{"compound": "CdIn2SnBr6", "space_group": "P4mm", "method": "r2SCAN+rVV10", "volume [Å³/atom]": 35.6}